First-principles data

Compound & Space group & Method & Remark & E_f [eV/atom] \\
\hline
Sr2Li2STeF2 & P4mm & rev-vdW-DF2 & - & -2.51 \\
Mn2AgSnS4 & I-42m & DFT-r2SCAN & doubtful: it includes the strain energy of another functional's geometry & -0.63 \\